We ran r2SCAN on neutral zirconium on the strontium site in Sr$_2$Ag$_2$ZrS$_5$ in C2/m (30-atom cell) and found that its average nearest-neighbor outward relaxation at the defect site is -0.265 Å and its maximum host-atom displacement Δr$_{max}$ is 0.413 Å.